DFT results

rev-vdW-DF2 gives the reaction NiCl2* → NiCl* + Cl* on Al/Ni-terminated NiAl(110) precovered with 22.4 Ni per nm² (0.94 nm² cell) (remark: the saddle has no imaginary mode on a rigid slab; the surface itself rearranges; the program warned about an electronic state; the layer rearranges into a higher form than its reference, and a lower one may exist; the saddle is mainly another motion than the bond's breaking) a Ni-Cl bond length in the transition state (breaking bond) of 2.32 Å, a net Bader charge of the adsorbate at the transition state of -0.65 e and a zero-point vibrational energy correction to the forward reaction barrier of -0.01 eV. rev-vdW-DF2 gives the Langmuir–Hinshelwood step Ni(tmeda)Cl2* + AlH3* → Ni(tmeda)Cl* + AlH3Cl* on Al-terminated Ni2Al3(10-11) (tmeda: tetramethylethylenediamine) (remark: an earlier saddle may be higher) a Ni-Cl bond length in the transition state (breaking bond) of 3.25 Å, a Cl–Al distance in the transition state, forming bond of 3.49 Å, a transition-state imaginary-mode wavenumber with immobile slab atoms, sign dropped of 40 cm⁻¹, a net Bader charge of the adsorbate at the transition state of -3.41 e and a zero-point vibrational energy correction to the forward reaction barrier of -0.01 eV.